Formula; Symmetry; System; Functional; Result; observed
TaNbN2Cl2; Pmmn; -; r2SCAN+rVV10, from the optical spectrum; plasma frequency of the conduction electrons 3.92 eV; -
Hg₃O₂; P1̄, no. 2; -; rev-vdW-DF2; calculated E_g^dir 1.12 eV; -
Li2SrPdBi4; P4/nmm; -; the learned potential PET-MAD, at its own relaxed structure and not DFT's; "V_0 (MLIP-relaxed structure) 26.19 Å³ per atom; formation energy ΔE_f with structures relaxed and evaluated by a machine-learned interatomic potential -0.534 eV per atom; energy relative to competing phases from a machine-learning potential at its own optimized geometries 42 meV/atom"; -
PdInSb; F4̄3m, no. 216; -; r2SCAN+rVV10; net spin moment 0.00 μB per atom; -
tetragonal TiSnO₃; P4mm, no. 99; -; HSE06; calculated E_g^dir 3.31 eV; -
CaPdH; P4/mmm, no. 123; -; r2SCAN; "ρ 5.37 g cm⁻³; energy above the convex hull of competing phases 65 meV/atom; atomisation energy per atom 3.47 eV per atom; total DOS at the Fermi energy 0.28 per eV per atom"; -
NdCoO₃; R3̄c, no. 167; -; r2SCAN; formation enthalpy -2.51 eV per atom; -
PbSn4SiO4(PO4)2; P21; -; r2SCAN+rVV10; "ρ 5.38 g cm⁻³; atomisation energy per atom 5.19 eV per atom"; -
WSeBr₄; I4, no. 79; -; r2SCAN+D4; "ρ 4.97 g cm⁻³; energy above the convex hull of competing phases 18 meV/atom"; -
wurtzite InAs; -; -; r2SCAN+rVV10; "electron density-of-states effective mass 0.02 m_0; minimum directional electron effective mass 0.02 m_0; heaviest principal electron mass 0.03 m_0; energy separation to the next conduction band at the CBM 0.85 eV; m*_DOS,h 0.98 m_0; lowest hole effective mass in any crystal direction 0.57 m_0"; InAs (phase not stated): electron mass 0.023 m_e (78 K, extrapolated to zero magnetic field from 10-60 kG, cyclotron resonance), hole mass 0.4 m_e (4 K)
FeRhO₃; R3̄, no. 148; -; r2SCAN+U; formation enthalpy -1.30 eV per atom; -
Sb₂O₂(SO₄); C2, no. 5; -; r2SCAN+D4; mean atomic volume 15.5 Å³ per atom; -
Li₂PtTe; F4̄3m, no. 216; -; r2SCAN+rVV10; "ρ 8.64 g cm⁻³; atomisation energy per atom 3.63 eV per atom; total DOS at the Fermi energy 0.098 per eV per atom"; -
In2Al2Sb2O7; P-3m1; -; a calculation of effective masses (r2SCAN on HSE06's structure, without spin-orbit coupling); "lowest hole effective mass in any crystal direction 4.64 m_0; largest principal effective mass of holes 18.33 m_0; vertical energy spacing from the valence band edge to the next band below 0.00 eV; smallest splitting between the lowest and next conduction bands near the conduction band minimum 0.79 eV; closest approach in energy of the top valence band to the next lower band around the VBM 0.00 eV"; -
Pd₃Sc₂Te₃; Imm2, no. 44; -; r2SCAN+rVV10; formation enthalpy -0.99 eV per atom; -
Mg₂TiIr₅B₂; P4/mbm, no. 127; -; a learned potential, Reuss's bound at 300 K, on a structure that the potential relaxed and DFT didn't; bulk modulus in the Reuss approximation at room temperature computed with a machine-learned force field 226 GPa; -
K₂F₃; I4/mmm, no. 139; -; r2SCAN+rVV10; net spin moment 0.00 μB per atom; -
Ni₂RuBe₂; I4/mmm, no. 139; -; r2SCAN; "ρ 7.90 g cm⁻³; energy above the convex hull of competing phases 183 meV/atom; atomisation energy per atom 4.83 eV per atom; total DOS at the Fermi energy 0.76 per eV per atom"; -
ZrTaTe₆; P2₁/m, no. 11; -; r2SCAN+rVV10; "current spin polarisation (positive for majority spin) 0.0 %; rms group velocity of electrons at the Fermi energy 8.55 10⁵ m/s; smallest principal plasma frequency 0.83 eV; resistivity–mean free path product 29.4 10⁻¹⁶ Ω m²; resistivity × electron MFP, best axis 12.7 10⁻¹⁶ Ω m²; ρ × λ (worst-case axis) 301.8 10⁻¹⁶ Ω m²"; -
Li₂SrCd₃; P6/mmm, no. 191; -; r2SCAN; "highest Γ-point phonon frequency without LO–TO splitting 362 cm-1; lowest optical phonon frequency 50 cm-1; frequency of Sr vibrating in phase with its periodic images 84 cm-1"; -
Li₂Tl₂SiO₄; C2, no. 5; wavelength: 1064; at 1064 nm, r2SCAN carried to HSE06's gap by Miller's rule; "effective nonlinear optical coefficient at 1064 nm maximized over phase-matching directions 5.81 pm/V; d_eff²/n³ for phase-matched SHG at 1064 nm 4.24 pm²/V²; d_powder(1064 nm) 6.86 pm/V; d_max at 1064 nm for E(2ω) ∥ E(ω) 11.44 pm/V"; -
AgZn4Te4Br; Cm; -; r2SCAN+rVV10; formation enthalpy -0.50 eV per atom; -
AuGeAs; P2₁3, no. 198; -; PBE; "ρ 9.40 g cm⁻³; energy above the convex hull of competing phases 62 meV/atom; atomisation energy per atom 3.28 eV per atom; total DOS at the Fermi energy 0.27 per eV per atom"; -
ScOF; Pca2₁, no. 29; -; r2SCAN; formation enthalpy -4.06 eV per atom; -